DFT-PBEsol gives CoAs2 (Pnnm) (r2SCAN structure, axes c < a < b) a ρλ along the a axis at constant λ of 44.0 ×10⁻¹⁶ Ω m², a ρ₀λ product along b (constant mean free path approximation) of 40.4 ×10⁻¹⁶ Ω m², a ρλ along the c axis at constant λ of 11.6 ×10⁻¹⁶ Ω m² and a resistivity-mean free path product ρλ in the constant-λ approximation (from the orientationally averaged conductivity) of 22.5 ×10⁻¹⁶ Ω m².
DFT-HSE06 predicts that CsCl-type CaTl (#221) (r2SCAN structure) has a ρ₀λ product (constant mean free path approximation) of 11.4 ×10⁻¹⁶ Ω m².